Compound	Space group	Case	Functional	Remark	Result
gas-phase oxidative addition Rh(acac)(cod) + HI → RhH(acac)(cod)I	-	acac: acetylacetonate, cod: 1,5-cyclooctadiene	transition-state theory with Eckart tunneling on ωB97M-V//ωB97X-D3(BJ)	this method missed its lab check on rates; may be far slower at low pressure	log10 of the reaction probability per collision (100 °C, high-pressure limit) -6.9; log10 of the reaction probability per collision (200 °C, high-pressure limit) -6.5; log10 of the reaction probability per collision (300 °C, high-pressure limit) -6.2; log10 of the reaction probability per collision (400 °C, high-pressure limit) -5.9
adsorbate-free (111) surface of CoSi2 with Si/Co/Si as its top three atomic layers	-	C atom (bonded to 3 H and N; one of 8 alike) of intact adsorbed Sn(NMe2)4, surface coverage 0.91 nm⁻²	RPBE ΔSCF on r²SCAN+rVV10 geometries	its lab check passed, but had no case like this; partly dissociated, with a bond stretched by over 18%; at best metastable, as a reacted form is lower	core-level C 1s binding energy (from the Fermi level, calibrated to one measured line) 285.34 eV
ordered Hf0.5Zr0.5O2	Pc	Cu substituting for Hf, spin magnetic moments of 3 and 4 μB in charge states +2 and +1, respectively, metastable in charge state +1	r2SCAN	the same atoms are lower as another defect; one charge is never the lowest (negative U); a lower electronic state was found; one charge would lose its carrier to a band; from an extrapolated curve; such values missed their lab check	relaxation energy (charge +2, from the geometry of charge +1) 0.55 eV
low-density a-InGaZnO4 (ρ = 4.75 g/cm³)	-	O atom (of a hydroxyl; neighbours Ga at 1.96 Å (which has 4 O), In at 2.20 Å (6 O), In at 2.49 Å (6 O); H at 0.982 Å; 0.98 Å from the defect) at interstitial H (charge +1; as a hydroxyl; nearest metals Zn at 2.4 Å, Ga at 2.5 Å, Ga at 2.6 Å, In at 2.8 Å and In at 3.0 Å)	r2SCAN	not checked against measurements; a learned potential made the glass; includes a lasting rearrangement of the glass; without the cell's charged background, about 0.2 eV higher per unit of positive charge; with the core hole its sign may differ	initial-state O 1s binding-energy shift (relative to its element's mean in the defect-free film) 1.13 eV; initial-state O 1s binding-energy shift (relative to the same atom without the defect) 1.37 eV
interstitial H atom in the vicinity of the a-ZrO2/a-SiO2 interface	-	depth of 1.3 Å in amorphous SiO2 from interface 1, 1 O neighbor(s) in charge state +1, 1 Si neighbor(s) in charge state -1	r2SCAN	one site in one model; the H stays a proton, with its electrons on the stack's own atoms; its depth differs with its charge; the same calculation in HSE06 missed its lab check	effective correlation energy U (charge 0) -2.99 eV
clean (110) surface of tungsten	-	reaction [C2H3O2]* + MoO2Cl2 → Cl* + [C2H3O2]MoO2Cl* at a full inhibitor layer of acetic acid (bound by AcOH → C2H3O2* + ½ H2; 7.4 per nm²), surface cell area 1.48 nm², p = 10 Pa	transition-state theory on optB88-vdW//r²SCAN+rVV10	not checked against measurements; an unconfirmed saddle; the adsorbed precursor is ionized, so this holds only at about one per cell; the product can fall back, so it assumes a further step that takes 1 s; with estimated vibrations	log10 of the net rate per site in s⁻¹, ignoring competing reactions (250 °C) -20.6; log10 of the net rate per site in s⁻¹, ignoring competing reactions (400 °C) -19.1; log10 of the net rate per site in s⁻¹, ignoring competing reactions (550 °C) -18.2
a-HfO2/a-In3GaZn2O8 interface with a nearby oxygen vacancy	-	2.8 Å into the amorphous In3GaZn2O8 from interface 2, total charge 0, reaction: the O vacancy + H2 → 2 H on its cations	r²SCAN + harmonic transition-state theory	one path at one site in one model; only H's modes are counted; no tunnelling; not checked against measurements	kinetic isotope effect on the forward rate, hydrogen over deuterium (at 125 °C) 4.2; kinetic isotope effect on the forward rate, hydrogen over deuterium (at 400 °C) 2.7; kinetic isotope effect on the reverse rate, hydrogen over deuterium (at 125 °C) 1.8; kinetic isotope effect on the reverse rate, hydrogen over deuterium (at 400 °C) 1.6
O2 on Ir(211)	-	-	rev-vdW-DF2	-	zero-point energy change on adsorption 0.04 eV; net Bader charge on the adsorbate -0.71 e; work function change on adsorption (one adsorbate per 1.09 nm²) 0.31 eV; highest harmonic wavenumber of the adsorbate 591 cm-1
ZrCu	P21/m	r2SCAN-relaxed structure, a < b < c	r²SCAN + SOC + Boltzmann transport with a constant mean free path	not checked against measurements; the lattice has imaginary phonons at 295 K in one or more functionals	transverse orbital magnetoresistance Δρ/ρ (averaged over three axes, with field times mean free path at 100 T nm) 1.4 %; transverse orbital magnetoresistance Δρ/ρ (averaged over three axes, with field times mean free path at 1000 T nm) 38 %; longitudinal orbital magnetoresistance Δρ/ρ (averaged over three axes, with field times mean free path at 100 T nm) 0.50 %; longitudinal orbital magnetoresistance Δρ/ρ (averaged over three axes, with field times mean free path at 1000 T nm) 11 %
MgCl2 surface with (10-14) orientation	-	reaction Mg* + Cl* + C2H6(g) → Mg(C2H5)* + HCl(g) at a top Mg atom (originally bonded to 5 Cl), cell area 1.56 nm²	RPBE//r²SCAN+rVV10	not checked against measurements	reaction energy of the ligand's uptake 2.91 eV
isolated neutral Ne–Sn diatomic system	-	lowest-energy state found, ratio of the interatomic potential to the unscreened nuclear repulsion	scalar-relativistic r²SCAN	not checked against measurements	screening function (0.5 Å apart) 0.0686; screening function (0.6 Å apart) 0.0465; screening function (0.7 Å apart) 0.0328; screening function (0.8 Å apart) 0.0239; screening function (0.9 Å apart) 0.0176; screening function (1 Å apart) 0.0123
nitrogen incorporated in place of oxygen in an amorphous In-Ga-O network (In-to-Ga ratio of 3 to 1)	-	at an O site with original In–O bond lengths of 2.14, 2.19 and 2.28 Å, E_F at the CBM, referenced to ½N2 and ½O2	DD-PBE0	a learned potential made the glass; not checked against measurements, and a related check on crystals missed; one site in one model	formation energy (charge +1) 5.10 eV; formation energy (charge -1) 3.90 eV
H segregant at the Ti-terminated Al(111)/TiN(111) coincidence interface	-	one solute per 0.90 nm² of interface, lattice-matched at 13:12 surface cells with a 16.1° twist, mismatch strain of -1.7% and -1.7% taken up by TiN	RPBE	the same calculation in r2SCAN missed its lab check; an idealized interface, with no sites tried inside the TiN; the fracture surfaces are metastable; the conductor would break within itself first	Rice-Wang change in the work of separation per solute atom (negative if embrittling) (solute on the Al fracture surface) -0.19 eV
amorphous indium zinc oxide with an atomic In:Zn ratio of 1:1	-	In atom (bonded to 6 O; to 5 O without the defect; 3.50 Å from the defect) at interstitial H (charge -1; as H on metal; nearest metals In at 1.8 Å, Zn at 2.3 Å, Zn at 2.6 Å, Zn at 2.7 Å and In at 3.2 Å)	LAK on r²SCAN geometries	such values missed their lab check, which had only other elements; a learned potential made the glass; usually not the lowest form at this charge	quadrupole coupling C_Q of ¹¹⁵In -300 MHz
Pb-doped rutile TiO2 with 1 Pb replacing Ti and 1 O vacancy per 16 formula units	-	stress-free monoclinic cell (Cm), most stable ordering examined, axes of the rutile prototype with a ≤ b, constant-strain values for one domain at 0 K	r²SCAN+rVV10 with PBEsol's Born charges and ε∞	this method missed its lab check; the rutile cell is partly reconstructed; the rutile cell can't hold a distortion that may lower it; the cell is polar, so this may be a frozen ferroelectric's response; undoped rutile TiO2 comes out much too soft	mean static permittivity 138; static permittivity along a 89.8; static permittivity along b 89.8; static permittivity along c 235
an isolated pair of neutral Al and Ge atoms	-	lowest electronic state found, head-on collision, by centre-of-mass energy	scalar-relativistic MP2	not checked against measurements	distance of closest approach (at 1000 eV) 0.4677 Å; distance of closest approach (at 3000 eV) 0.3106 Å
a-In–Ga–Zn–O with cation ratio In:Ga:Zn = 2:1:1	-	O atom (bonded to 3 In; 3.10 Å from the defect) at an O vacancy (charge +2; the missing O was bonded to 2 In and 1 Zn; nearest metals In at 2.5 Å, In at 2.5 Å, Zn at 2.6 Å, Ga at 2.7 Å and Ga at 3.4 Å)	r2SCAN	such values missed their lab check; a learned potential made the glass	quadrupole coupling C_Q of ¹⁷O 4.70 MHz; field-gradient asymmetry η 0.58
the reaction CH3N(C)CH2* + O* → CH3N(C)CH* + OH* on Ni(111)	-	-	r²SCAN+rVV10//rev-vdW-DF2	the same calculation in rev-vdW-DF2 missed its lab check	activation barrier from the separately adsorbed reactants 1.50 eV
reaction Ti(N(CH3)2)3Cp(NH)* + H* → Ti(N(CH3)2)2Cp(NH)* + HN(CH3)2* on N/Ti-terminated TiN(100)	-	-	rev-vdW-DF2	this method puts whole depositions too far uphill	reaction energy (each species adsorbed separately) -1.99 eV
electron-impact cracking of BH(PH3) gas to B(PH3)⁺ + H + 2e⁻	-	-	r²SCAN-D4//ωB97X-D3(BJ)	not checked against measurements	thermochemical threshold energy at 0 K 11.32 eV
baddeleyite (ZrO2)	-	Rh substituting for Zr, spin magnetic moments of 3 and 2 μB in charge states +2 and +1, respectively	HSE06	the same atoms are lower as another defect; the host also self-traps holes; such energies were too low in their lab check	vertical photoionization energy (hole release from charge +2) 1.57 eV
unsupported (10-10) nanosheet of 6 cation layers taken from the wurtzite polymorph of ZnO (P6_3mc)	-	(2×1) surface cell of 34 Å², 2 NH3 adsorbed per side	PBEsol on r²SCAN+rVV10 geometries	not checked against measurements; sensitive to the arrangement of H	magnitude of the difference between its faces' vacuum levels 0.01 eV
diamond cubic Si	Fd-3m	Sb on Si's site next to interstitial N, net spin 0 μB at charge +2 and 1 μB at charge +1	HSE06	such barriers missed their lab check, and real ones can be far lower	classical capture barrier from the configuration-coordinate curves (hole capture at charge +1) 0.00 eV; Marcus capture barrier (hole capture at charge +1) 0.00 eV
2×1-reconstructed Si0.5Ge0.5(100) surface, one H per dimer atom	-	etch step (*Ge)2(*GeH)SiH + HCl(g) → (*Ge)2SiHCl + *GeH2 (HCl breaking the Si-Ge dimer bond), starting geometry around one Si atom: Si-H bond of 1.49 Å, Si-Ge bonds of 2.38, 2.39 and 2.44 Å, in a cell of 1.22 nm²	HSE06-D3(BJ)//r²SCAN+rVV10	r2SCAN+rVV10 missed its lab check on barriers; one random arrangement of the alloy	activation barrier (from the adsorbed state) 1.43 eV; transition-state energy (relative to the separated reactants) 1.26 eV; reverse barrier 2.10 eV; overall barrier (largest rise from any state to a later one) 1.43 eV